crystal  system  theory  remark  areal density of contacts from the film's Zr to the electrode's O [per nm²]  shortest length of contacts from the film's Zr to the electrode's O [Å]  mean length of contacts from the film's Zr to the electrode's O [Å]  areal density of contacts from the film's Zr to the electrode's Ru [per nm²]  shortest length of contacts from the film's Zr to the electrode's Ru [Å]  mean length of contacts from the film's Zr to the electrode's Ru [Å]
orthorhombic (Pca2_1) Hf<sub>0.5</sub>Zr<sub>0.5</sub>O<sub>2</sub>(001) ferroelectric capacitor with O-terminated RuO<sub>2</sub>(100) electrodes at zero bias  10 cation planes thick, ordered alloy, rutile RuO2 strained to fit the film, abrupt single-domain model, polarization counted from cubic fluorite, at the interface that the polarization points away from  r2SCAN+rVV10  not checked against measurements; the film reconstructed here  5.0  2.14  2.32  7.6  2.93  3.36